Compound & System & Theory & Remark & Result \\
\hline
oxygen vacancy near the interface of nitridation-treated SiO2 on the polar surfaces of 4H-SiC & nitrided SiO2/4H-SiC(0001) interface 1 (Si face), 5.5 Å into the a-SiO2, site coordinated by 2 Si & HSE & one site in one model & net spin moment (charge state +2) 0.00 μB; shortest distance across the vacancy, Si-Si (charge state +2) 5.12 Å \\
Ga vacancy with added H near the interface of amorphous SiO2 on amorphous InGaZnO4 (model 2) & a-InGaZnO4 side of interface 1, d = 2.4 Å & HSE & one site in one model; its depth differs with its charge & net spin moment (charge state -1) 1 μB; length of the H atom's shortest bond, to O (charge state -1) 0.966 Å; intrinsic atomic orbital (IAO) charge of the H atom (charge state -1) 0.39 e; largest Hirshfeld spin of one atom, on O (charge state -1) 0.64 μB \\
H interstitial near the SiO2/Si(001) interface (model 2) & 1.9 Å into the Si from interface 2, bonded to 2 Si at charge +1, bonded to 1 Si at charge -1 & HSE & one site in one model & net spin moment (charge state 0) 1 μB; length of the H atom's shortest bond, to Si (charge state 0) 1.493 Å; intrinsic atomic orbital (IAO) charge of the H atom (charge state 0) -0.12 e; largest Hirshfeld spin of one atom, on Si (charge state 0) 0.45 μB \\